{"compound": "α-gallia", "space_group": "R3̄c", "system": "interstitial Mn", "method": "HSE", "nearest-neighbor Mn-O distance (charge state +4) [angstrom]": 1.87, "nearest-neighbor Mn-O distance (charge state +3) [angstrom]": 1.90, "nearest-neighbor Mn-O distance (charge state +2) [angstrom]": 2.07, "nearest-neighbor Mn-O distance (charge state +1) [angstrom]": 2.05}
{"compound": "tetragonal lead titanium oxide", "system": "Mn incorporated on the Ti sublattice", "method": "r²SCAN", "nearest-neighbor Mn-O distance (charge state 0) [angstrom]": 1.74, "displacement of Mn from the lattice site in charge state 0 [angstrom]": 0.14, "nearest-neighbor Mn-O distance (charge state -2) [angstrom]": 2.01, "displacement of Mn from the lattice site in charge state -2 [angstrom]": 0.14}
{"compound": "cubic dysprosium(III) oxide", "space_group": "Ia3̄", "system": "Mn incorporated on the Dy sublattice, at the 8a Wyckoff position with 6 O nearest neighbours, average distance 2.28 Å", "method": "DD-RSH-CAM", "remark": "this charge state isn't settled", "nearest-neighbor Mn-O distance (charge state 0) [angstrom]": 2.00, "displacement of Mn from the lattice site in charge state 0 [angstrom]": 0.00, "nearest-neighbor Mn-O distance (charge state -1) [angstrom]": 2.27, "displacement of Mn from the lattice site in charge state -1 [angstrom]": 0.00, "nearest-neighbor Mn-O distance (charge state -2) [angstrom]": 2.15, "displacement of Mn from the lattice site in charge state -2 [angstrom]": 0.02}